crystal & functional & d(C–H) at the transition state for the bond being cleaved [Å] & ν‡ (magnitude of the imaginary frequency, fixed slab) [1/cm] & total net Bader charge of the adsorbed species in the TS geometry [e] & ZPE difference between transition state and initial state [eV] \\
\hline
elementary step CH$_2$CNHCH* + * → CH$_2$CNHC* + H* on Ru(0001) & rev-vdW-DF2 & 1.46 & 731 & -0.78 & -0.14 \\